DFT results

1. AsGa3InP3 [R3m, rhombohedral], (11-20)-oriented surface, 9.9 Å film: DFT-HSE06 surface energy σ 0.64 J m-2